First-principles data

crystal, method, remark, result
tetragonal Hf3Si2(100)/monoclinic SrNb2O6(101) junction, r2SCAN+rVV10, this method failed a lab check: work of separation, ideal work of separation (W_sep) 2.69 J m-2
monoclinic LaTaO4(100)/cubic ZrOS(110) junction, r2SCAN+rVV10, -, ideal work of separation (W_sep) 1.73 J m-2; closest atomic contact across the interface 2.21 Å; interfacial dipole -1.38 eV